Computed values

Task: estimate the PET-OMat-S (machine-learned potential) result for Al1 Ga2 N5 Sc2 (R3m, No. 160).
Answer: elastic constant C44 113.3 GPa, Poisson's ratio (Hill average) 0.240, longitudinal speed of sound in a polycrystal 8.360 km/s, transverse speed of sound in a polycrystal 4.891 km/s and elastic Debye temperature 744.2 K

Q: What does PET-OMAD-S+D3(BJ) (machine-learned potential) give for Ag2 Cl6 Hf1 (P3̄1m, No. 162)?
A: The elastic constant C44 is 4.24 GPa and the Poisson's ratio (Hill average) is 0.362.